DFT results

r²SCAN+rVV10 predicts that the reaction Si-O + HF → Si-F + H-O of one molecule with one Si-O bond in Y2Si2O7 glass (breaking one 1.65 Å bond picked to give a low-energy product, where the target Si has 4 bonds to O and the outgoing O has 1 to Si and 2 to Y, the breaking one meeting the others at 92° and 122°) (remark: a learned potential made the glass; other bonds change too; the molecule falls apart with no barrier) has a zero-point contribution to the energy of reaction (referenced to the isolated molecule and pristine glass) of 0.11 eV.